Computed values

compound  symmetry  case  expt.  functional  remark  result
Au2Nb2SeS5  Cm  -  -  MS-B86bl  -  calculated band gap 0.00 eV
cesium potassium mercury antimonide Cs₂K₂HgSb₂  R3̄m, #166  -  -  AM05  doubtful: it includes the strain energy of another functional's geometry  formation energy -0.43 eV per atom
lead cobalt fluoride PbCoF₄  C2/m, #12  -  -  DFT (r2SCAN)  doubtful: two programs disagree under PBEsol  hole mass (harmonic mean over directions) 4.260 m_e
barium zirconium tin oxide Ba₃ZrSn₂O₉  P4/mmm, #123  at 3 GPa  -  rigid-ion Morse (force field)  -  volume 14.1 Å³ per atom
GeS2  P42/nmc  +2% uniaxial strain along [001]  -  HSE06+D3  -  calculated smallest direct gap 2.667 eV
YTlB2O6  R-3  -  -  MACE-MPA-0+D3(BJ) (machine-learned potential)  -  shear modulus (Hill average) 46.64 GPa; Young's modulus (Hill average) 124.8 GPa; elastic constant C11 230.4 GPa; elastic constant C12 113.0 GPa; elastic constant C13 93.28 GPa; elastic constant C33 142.7 GPa
Hf₅Ag₃ intermetallic  P4/mmm, #123  on the lattice of Hf5Pd3  -  DFT (PBEsol)  -  calculated band gap 0.00 eV
calcium rhodium zinc oxide Ca₂RhZnO₆  C2/m, #12  -  -  DFT (r2SCAN)  -  mean distance from the Rh site to its 6 nearest neighbours 1.927 Å
TiSi (titanium monosilicide)  Cmmm, #65  -  TiSi (Pnma): formation enthalpy = -164.6 kJ/mol (298 K)  SCAN+rVV10  -  formation energy -0.54 eV per atom
NiAs-type MgTe  P63/mmc  +0.5% uniaxial strain along [1-100]  -  MACE-MPA-0+D3(BJ) (machine-learned potential)  -  energy relative to the unstrained cell 0.130 meV/atom; uniaxial stress, positive in tension 0.329 GPa
ordered AgZnAl₀.₅Ga₀.₅Te₃  P1, #1  -  -  DFT (r2SCAN)  -  volume 30.0 Å³ per atom
titanium vanadium oxide TiVO₄  I4₁md, #109  +2% uniaxial strain along [100]  -  DFT (r2SCAN)  -  volume 10.3 Å³ per atom
ordered Hf₃Ge₀.₅Si₀.₅  Pm3̄, #200  -  -  DFT (PBEsol)  -  lowest optical phonon at the zone centre (negative if imaginary) 72.30 cm⁻¹
nickel selenide Ni₆Se  R3̄m, #166  -  -  DFT (r2SCAN)  -  volume 11.1 Å³ per atom
osmium gallium oxide OsGaO₄  P2₁/c, #14  -0.5% biaxial strain in the (100) plane  -  DFT (r2SCAN)  -  volume 10.4 Å³ per atom
strontium lutetium indium telluride Sr₂LuInTe₄  Imma, #74  C2/m order with 62% unlike pairs  -  DFT (PBEsol)  -  volume 32.9 Å³ per atom
La2AsBi  Fd-3m  -  -  PET-OMAD-S (machine-learned potential)  -  shear modulus (Hill average) 16.20 GPa; Young's modulus (Hill average) 43.85 GPa; highest zone-centre vibration of the computed cell 137.9 cm⁻¹; energy relative to the R-3m order 1.088 meV/atom; Poisson's ratio (Hill average) 0.353
Kr (krypton)  Fm3̄m, #225  at 4.5 GPa  Kr (solid, Fm-3m) at ambient pressure: band gap = 11.7 eV (20 K, optical absorption)  DFT (LDA)  -  calculated band gap 7.23 eV
ordered K₂LiAl₀.₅Ga₀.₅P₂  I222, #23  -0.75% biaxial strain in the (001) plane  -  DFT (r2SCAN)  doubtful  hole mass (harmonic mean over directions) 2.063 m_e
strontium nickel copper silicide SrNiCuSi  P6₃mc, #186  -0.8% uniaxial strain along [11-20]  -  DFT (r2SCAN)  -  density of states within about 0.2 eV of the Fermi level 0.403 states/eV per atom; energy relative to the unstrained cell 0.501 meV/atom; uniaxial stress, positive in tension -1.180 GPa
Sc₆Co₂Ru₃ intermetallic  Immm, #71  -  -  SevenNet-l3i5 (machine-learned potential)  -  bulk modulus 99 GPa
ordered Ti₂Mo₀.₅W₀.₅SeTe₅  Cm, #8  -3% uniaxial strain along [010]  -  r2SCAN+rVV10  -  volume 25.8 Å³ per atom
RhCoNi₂Cu₂ intermetallic  Cm, #8  -  -  DFT (PBEsol)  -  magnetic moment 0.52 μB per atom
sodium iron aluminum hydride NaFeAlH₆  P312, #149  -  -  DFT (PBEsol)  -  volume 8.9 Å³ per atom
hafnium tantalum silicide HfTaSi  P6̄2m, #189  -  -  DFT (r2SCAN)  -  formation energy -0.64 eV per atom
C₄H₄GaI₃N₂  P1̄, #2  -  -  r2SCAN+D3(BJ)  -  calculated band gap 2.51 eV
Al8P7As  Fmm2  -  -  hybrid DFT (HSE06)  -  electron effective mass 0.31 electron masses
Al₂B₅N₄P₃  R3m, #160  on the lattice of Al2B5N4As3  -  rev-vdW-DF2  -  density of states within about 0.4 eV of the Fermi level 0.124 states/eV per atom
Pt₂SSeSnTe₄  Cm, #8  -  -  HISS  -  calculated band gap 0.00 eV
α-SnSe  Pnma  -  hole mass = 0.15 m_e (orthorhombic, distorted NaCl)  vdW-DF-C09  -  hole mass (harmonic mean over directions) 0.311 m_e
Ir7Cd  Fm-3m  -  -  DFT (r2SCAN)  -  volume 14.7 Å³ per atom
CrSi2-type tantalum digermanide  -  -  -  OFR2  -  formation energy -0.21 eV per atom